{"compound": "Rb2TlPuCl6", "space_group": "P21/c", "method": "HSE", "calculated energy band gap [eV]": 3.55}
{"compound": "Na3In3OsO8", "space_group": "R-3m", "method": "r²SCAN", "net magnetic moment μ [Bohr magnetons per atom]": 0.13}
{"compound": "Ga2CoZr6", "space_group": "#189", "method": "r²SCAN", "worst-axis ρ0λ [×10⁻¹⁶ Ω m²]": 26.2, "spin polarisation of the current [%]": 23}
{"compound": "LaCu", "space_group": "Cmcm", "method": "r²SCAN", "worst-axis ρ0λ [×10⁻¹⁶ Ω m²]": 22.3, "spin polarisation of the current [%]": 1}
{"compound": "ReRb3F8", "space_group": "#186", "method": "r²SCAN", "net magnetic moment μ [Bohr magnetons per atom]": 0.17}
{"compound": "V5O12", "space_group": "C2", "method": "r2SCAN+U", "elastic stiffness C11 [GPa]": 95.0, "elastic stiffness C12 [GPa]": 43.5, "elastic stiffness C13 [GPa]": 29.2, "elastic stiffness C22 [GPa]": 58.6, "elastic stiffness C23 [GPa]": 26.4, "elastic stiffness C33 [GPa]": 96.5}
{"compound": "AlZnCu2La", "space_group": "#119", "method": "r²SCAN", "interband part of Im ε(ω) at a photon energy of 3 eV": 8.4, "interband part of Im ε(ω) at a photon energy of 5 eV": 6.8}
{"compound": "CaAm2(BO3)2", "space_group": "C2/m", "method": "r²SCAN", "calculated SOC-corrected band gap [eV]": 0.00}
{"compound": "SnHg2F6", "space_group": "#2", "method": "r2SCAN+rVV10", "electron effective mass me* (10° off the b-axis) [m_e]": 0.30, "electron effective mass at 11° from [10−1] [m_e]": 0.79, "electron effective mass at 22° from [1−11] [m_e]": 1.4}
{"compound": "LaRh2Zn2B", "space_group": "P4/mmm", "method": "r²SCAN", "calculated energy band gap [eV]": 0.00}
{"compound": "Ru2Ir3", "space_group": "P21/m", "method": "r²SCAN", "real relative permittivity (n² − k²) at 633 nm": 0.74, "absorptive part ε2 of the complex permittivity for 633 nm light": 37}
{"compound": "MgYB", "space_group": "#63", "method": "r²SCAN", "bulk modulus B0 [GPa]": 58}
{"compound": "Ca2Ba", "space_group": "#71", "method": "r²SCAN", "heat of formation [eV atom⁻¹]": 0.03}
{"compound": "BeRe2O8", "space_group": "P-3m1", "method": "r2SCAN+rVV10", "mean atomic volume [Å³/atom]": 13.6}
{"compound": "AlZr3Mg", "space_group": "#63", "method": "r²SCAN", "Al quadrupolar coupling magnitude [MHz]": 4.52, "highest pure quadrupole resonance frequency of aluminum [MHz]": 1.24}
{"compound": "TlUH2Cl8", "space_group": "P-1", "method": "r2SCAN+rVV10", "net magnetic moment μ [Bohr magnetons per atom]": 0.08}